DFT results

rev-vdW-DF2 gives BSe (R-3m) a volume of 16.3 A^3/atom.
OFR2 predicts that Pd3Zn (I4/mmm) has a volume of 14.3 A^3/atom.